Sc₃InN₄ (space group P4/mmm)
functional: GGA-PBE
heat of formation: -1.3 eV/atom

HfZrNi₆ (space group P6̄m2)
functional: GGA-PBE
heat of formation: -0.5 eV/atom

Al₄SbAs₃ (space group P4̄3m)
functional: r²SCAN
heat of formation: -0.5 eV/atom

AlN (space group Fm-3m)
functional: PET-OMat-S+D3(BJ) (machine-learned potential)
heat of formation: -1.5 eV/atom
observed: AlN (P63mc): formation enthalpy = -76.47 kcal/mol, or -1.658 eV/atom (single crystal, 298.15 K, direct nitridation calorimetry)